Simulation summary

compound & space group & case & functional & remark & result \\
\hline
orthorhombic NbTaCN & Imm2, no. 44 & - & DFT (PBEsol) & - & lowest optical phonon at the zone centre (negative if imaginary) 149.3 cm⁻¹; electron-phonon coupling constant λ 0.751; electrons' mean free path at 300 K 2.977 nm \\
orthorhombic MgNa₂Cl₄ & Cmmm, no. 65 & - & DFT (LDA) & - & calculated smallest direct gap 5.416 eV \\
1T-platinum(IV) sulfide & - & - & HSE06+D3 & - & calculated smallest direct gap 1.735 eV \\
Al2NP & Pmn21 & +2% biaxial strain in the (001) plane & PET-MAD-S 1.6 (machine-learned potential) & - & energy relative to the unstrained cell 10.24 meV/atom; mean in-plane stress, positive in tension 5.428 GPa \\
tetragonal V₂Te & I4/mmm, no. 139 & - & RPA@r2SCAN & - & formation energy 0.01 eV/atom \\
MgCdHg2S4 & Cm & - & HISS & - & calculated band gap 1.87 eV \\
orthorhombic ordered Si₃Sn₀.₅Ge₁.₅C & Fmm2, no. 42 & - & MACE-MPA-0 (machine-learned potential) & - & transverse speed of sound in a polycrystal 2.314 km/s; elastic Debye temperature 293.2 K \\
hexagonal ZnHf₂N & P6₃/mmc, no. 194 & 4.5 GPa & DFT (r2SCAN) & - & density of states within about 0.2 eV of the Fermi level 0.372 states/eV per atom \\
rhombohedral NbSc₂LiO₆ & R3, no. 146 & - & DD-r2SCANH & - & calculated smallest direct gap 6.424 eV \\
rhombohedral ordered PbSe₀.₈Te₀.₂ & R3̄m, no. 166 & 6 GPa & GFN1-xTB (tight binding) & without LO-TO splitting & highest zone-center phonon 200 cm-1 \\
rhombohedral SnLiAs & R3̄m, no. 166 & -1% (101̄0) biaxial strain & SOGGA & without LO-TO splitting & highest zone-center phonon 347 cm-1 \\
tetragonal NiPtLa₂B₂N₂ & P4̄m2, no. 115 & - & SevenNet-0 (machine-learned potential) & - & lowest optical phonon at the zone centre (negative if imaginary) 76.82 cm⁻¹ \\
rhombohedral B₂AsSb & R3m, no. 160 & [11̄00] axis strained uniaxially by +3% & evGW0@r2SCAN & - & calculated band gap 1.06 eV \\
tetragonal ZnCu₂Hf & P4/mmm, no. 123 & - & HSEsol+SOC & - & calculated band gap 0.00 eV \\
monoclinic ordered Ga₀.₂₅Al₀.₇₅P₀.₂₅Sb₀.₇₅ & Cm, no. 8 & - & DFT (LDA) & - & hole mass (harmonic mean over directions) 0.168 m_e \\
hexagonal ordered Hf₀.₅Ti₀.₅B₂ & P6/mmm, no. 191 & superlattice period 1 + 1 & HSEsol+SOC & doubtful: the average over energy may be far from the value at the Fermi level itself, and can even change the other way & density of states within about 0.4 eV of the Fermi level 0.102 states/eV per atom \\
rhombohedral ordered Zr₀.₇₅Ti₀.₂₅S₂ & R3̄m, no. 166 & 8 GPa & PET-OMAD-S+D3(BJ) (machine-learned potential) & - & volume 17.8 Å³/atom \\
orthorhombic PtCa₂O₄ & Cmmm, no. 65 & - & DFT (LDA) & doubtful & hole mass (harmonic mean over directions) 1.658 m_e \\
tetragonal ordered Cd₀.₈Mg₀.₂S₀.₈Te₀.₂ & I4̄m2, no. 119 & - & DFT (PBEsol) & - & bulk modulus 55 GPa \\
tetragonal ordered AlP₀.₄Sb₀.₆ & I4̄m2, no. 119 & - & PET-OMat-S+D3(BJ) (machine-learned potential) & - & lowest optical phonon at the zone centre (negative if imaginary) 53.02 cm⁻¹ \\
orthorhombic Al₅Mo₃ & Cmmm, no. 65 & - & hybrid DFT (HSE06) & - & density of states within about 0.2 eV of the Fermi level 0.475 states/eV per atom \\
orthorhombic ordered Ti₀.₅Hf₀.₅ & Pmma, no. 51 & - & PBEsol+DMFT & - & calculated band gap 0.00 eV \\
tetragonal Ga₂AlP₂Bi & I4̄m2, no. 119 & in the unit cell of Ga₂AlP₂Sb & GW (G0W0 from r2SCAN) & - & calculated band gap 0.80 eV \\
monoclinic PtTa₅ & C2/m, no. 12 & +1.5% (100) biaxial strain & SevenNet-0 (machine-learned potential) & - & volume 17.9 Å³/atom \\